{"compound": "SrSiO3", "space_group": "Pm-3m", "system": "at 10 GPa", "method": "PBEsol", "lowest optical phonon at the zone centre (negative if imaginary) [cm⁻¹]": 264.3, "mean electronic relative permittivity": 3.936, "long-wavelength refractive index (mean over directions)": 1.984, "birefringence (extraordinary less ordinary index)": 0.000, "measured": "SrSiO3 (monoclinic) at ambient pressure: refractive index 1.599 (at 589 nm, smaller of two listed indices)"}